Calculated properties

HSE06 predicts that the (11-20) surface plane of hexagonal CaYRh4Sn2 (space group P-6m2) (thickness t = 4.4 Å) (remark: doubtful: it includes the strain energy of another functional's geometry) has a γ_surf of 1.32 J m-2. PBEsol gives tetragonal Ti8Mn2CoRh5 (space group I4/mmm) a mass density of 8.042 g/cm^3, an avg. NN distance rNN of 2.591 Å, a lattice parameter a of 4.252 Å, a lattice constant c of 24.35 Å, a mean bond length at the Rh site for 14-fold coordination of 2.806 Å and a mean bond length at the Co site for 14-fold coordination of 2.785 Å. PET-MAD-S 1.6 (machine-learned potential) gives the (010) surface plane of monoclinic YPt2In (space group P21/m) (thickness t = 4.4 Å) a γ_surf of 1.13 J m-2. r2SCAN gives trigonal V2W7 (space group P-3m1) a formation energy of -0.08 eV/atom.